HISS gives a N-on-O substitution (NO) in monoclinic HfO2 (space group P21/c) (O site with Hf coordination number 3 and average bond distance 2.08 Å, supercell moment 0 μB for charge +3, 1 μB for charge +2, metastable atomic arrangement for charge +2) (remark: one charge is never the lowest (negative U); a lower electronic state was found; the carrier changes its orbital on the way; one vibration describes it poorly; such barriers missed their lab check, and real ones can be far lower) a Marcus capture barrier (electron capture at charge +3) of 0.14 eV.
hybrid DFT (HSE06) gives Au on Si's site next to interstitial H in diamond cubic Si (space group Fd-3m) (net spin 2 μB at charge 0 and 1 μB at charge -1) (remark: the spin is unsure; one vibration describes it poorly; such barriers missed their lab check, and real ones can be far lower) a Marcus capture barrier (electron capture at charge 0) of 0.15 eV.
DD-r2SCAN predicts that an interstitial Ti atom (Ti_i) in 4H-SiC (net magnetization 2 μB (q = +2), 3 μB (q = +1)) (remark: such barriers missed their lab check, and real ones can be far lower) has a Marcus capture barrier (electron capture at charge +2) of 0.87 eV, a classical capture barrier from the configuration-coordinate curves (hole capture at charge +1) of 1.77 eV and a Marcus capture barrier (hole capture at charge +1) of 2.01 eV.
HISS predicts that an Au-on-Si substitution (AuSi) in beta-Si3N4 (net magnetization 0 μB (q = -1), 1 μB (q = -2), metastable geometry for q = -1) (remark: a lower electronic state was found; such barriers missed their lab check, and real ones can be far lower) has a Marcus capture barrier (hole capture at charge -2) of 1.03 eV.
DFT (r2SCAN) gives a W-on-Hf substitution (WHf) in ZrHfO4 (space group Pc) (net magnetization 1 μB (q = +1), 2 μB (q = 0)) (remark: the host also self-traps holes; such barriers missed their lab check, and real ones can be far lower) a Marcus capture barrier (hole capture at charge 0) of 1.08 eV.
hybrid DFT (HSE06) predicts that the H–O complex (H_i–O_i) in ZnGaInO4 (space group P2/m) (ordered cation arrangement, net magnetization 0 μB (q = +1), 1 μB (q = 0), local-minimum rather than ground-state structure for q = +1) (remark: a lower electronic state was found; one charge is never the lowest (negative U); one vibration describes it poorly; from an extrapolated curve; such barriers missed their lab check, and real ones can be far lower) has a Marcus capture barrier (electron capture at charge +1) of 0.55 eV and a Marcus capture barrier (hole capture at charge 0) of 0.08 eV.
HISS predicts that the Si–vacancy complex (SiGa–VAs) in GaAs (net magnetization 0 μB (q = 0), 1 μB (q = -1)) (remark: the same atoms are lower as another defect; other motions may carry the capture; such barriers missed their lab check, and real ones can be far lower) has a Marcus capture barrier (hole capture at charge -1) of 0.46 eV.
hybrid DFT (HSE06) predicts that a Mn-on-Ga substitution (MnGa) in GaN (net magnetization 3 μB (q = +1), 4 μB (q = 0)) (remark: such barriers missed their lab check, and real ones can be far lower) has a Marcus capture barrier (electron capture at charge +1) of 1.10 eV and a Marcus capture barrier (hole capture at charge 0) of 0.02 eV.
DD-r2SCAN gives a Pt-on-Si substitution (PtSi) in zinc-blende SiGe (space group F-43m) (chemically ordered alloy, total spin moment of 2 μ_B in the 0 charge state and 1 μ_B in the -1 charge state) (remark: the same atoms are lower as another defect; the spin is unsure; other motions may carry the capture; the carrier changes its orbital on the way; such barriers missed their lab check, and real ones can be far lower) a Marcus capture barrier (electron capture at charge 0) of 0.16 eV.
DFT (r2SCAN) predicts that Re on Zr's site in monoclinic ZrO2 (space group P21/c) (net spin 0 μB at charge +3 and 1 μB at charge +2) (remark: such barriers missed their lab check, and real ones can be far lower) has a Marcus capture barrier (electron capture at charge +3) of 1.91 eV.
DFT (r2SCAN) predicts that a Sn-on-Zn substitution (SnZn) in zinc-blende ZnS (net magnetization 1 μB (q = +1), 0 μB (q = 0)) (remark: such barriers missed their lab check, and real ones can be far lower) has a Marcus capture barrier (electron capture at charge +1) of 0.32 eV, a classical capture barrier from the configuration-coordinate curves (hole capture at charge 0) of 0.48 eV and a Marcus capture barrier (hole capture at charge 0) of 0.33 eV.
DD-r2SCAN predicts that a B-on-Si substitution (BSi) in α-quartz SiO2 (space group P3221) (net magnetization 1 μB (q = 0), 0 μB (q = -1)) (remark: one vibration describes it poorly; the carrier changes its orbital on the way; such barriers missed their lab check, and real ones can be far lower) has a Marcus capture barrier (electron capture at charge 0) of 2.15 eV and a Marcus capture barrier (hole capture at charge -1) of 0.25 eV.